Crystal, Case, Method, Remark, Result
unsupported 6-cation-layer slab model of the rutile (P42/mnm) TiO2 (110) surface, "2×1 cell, bare, doped with 2 In for Ti and 1 O vacancy per 38 Å² cell, dopants in the second cation layer", PBEsol on r²SCAN+rVV10 geometries, not checked against measurements, solution energy (taking up bixbyite In2O3 and giving off rutile TiO2) 1.130 eV per In; doping-induced change in the vacuum level difference (dopant-side surface minus opposite surface) -0.27 eV
free-standing (100) slab of polar orthorhombic (Pca21) Hf0.5Zr0.5O2 with 6 cation layers, "polar axis c, Hf and Zr in alternate planes, 1×2 cell, bare, doped with 2 In for Hf and 1 O vacancy per 51 Å² cell, dopants in the outermost cation layer at the face with the lower vacuum level before doping", LDA on r²SCAN+rVV10 geometries, not checked against measurements; the doped film is only metastable, "energy of solution per In ion, bixbyite In2O3 taken up, monoclinic HfO2 given off 0.009 eV per In; ΔE_vac(doped) − ΔE_vac(undoped), both taken as the originally higher-E_vac face minus the originally lower one 0.14 eV"
free-standing (100) slab of polar orthorhombic (Pca21) HfO2 with 6 cation layers, "polar axis c, 1×2 cell, bare, doped with 2 In for Hf and 1 O vacancy per 51 Å² cell, dopants in the middle layers", PBEsol on r²SCAN+rVV10 geometries, not checked against measurements; the doped film is only metastable; includes a rearrangement of a face, "energy of solution per In ion, bixbyite In2O3 taken up, monoclinic HfO2 given off 0.829 eV per In; magnitude of the doping-induced change in the vacuum-level step 0.33 eV"